B- and P-doped silica glass with B:P:Si = 3:2:14 (simulated as Si28B6P4O75), one Cl2 molecule, at one cell's bottleneck, in a ring of 8 Si, 1 B, 2 P and 11 O atoms, centred 1.82 Å from the nearest atom of the undisturbed glass, closest contact Cl to O 2.68 Å, at the transition state | r²SCAN+rVV10 (remark: the glass is a bond-switching model) | highest harmonic eigenfrequency of the guest with the glass immobilised 570 cm⁻¹ | 2nd highest guest harmonic frequency in the frozen-host approximation 210 cm⁻¹ | 3rd highest harmonic eigenfrequency of the guest with the glass immobilised 150 cm⁻¹ | 4th highest harmonic frequency of the guest (host atoms fixed) 120 cm⁻¹ | 5th highest harmonic frequency of the guest (host atoms fixed) 80 cm⁻¹
4H-SiC (space group P6_3mc), N_C-B_Si associate, lowest-energy configuration for each charge state | DFT (r2SCAN) (remark: not checked against measurements) | relaxation volume in charge state 0 -7.0 Å³ | slope of the defect formation energy versus biaxial strain in the (001) plane (tensile positive) for charge state 0 296 meV/% | strain coefficient of the formation energy for uniaxial stress along [100], tension positive, charge state q = 0 119 meV/%
NH3* dissociation to NH2* + H* on CO/Ru(0001) with 9.8 CO species/nm², lateral cell area: 1.02 nm² | harmonic transition-state theory on optB88-vdW//rev-vdW-DF2 (remark: the same calculation in rev-vdW-DF2 missed its lab check on clean surfaces' barriers; any barrier to entering the layer is left out) | log10(reaction probability per collision from the gas) at 300 °C, site blocking by the layer ignored -2.9
B-doped diamond (Fd-3m) with [B] = 1.4×10²¹ cm⁻³ (0.781 at.% on C sites), neutral dopants in a periodic supercell, undoped r2SCAN lattice parameters, without SOC | HSE06 on r²SCAN geometries (remark: not checked against measurements) | hole Fermi energy E_v − E_F of the undoped host at equal hole density in the rigid-band approximation 0.341 eV | D(E_F) for rigid bands of the pure host at matched hole density 6.2e+21 per eV per cm³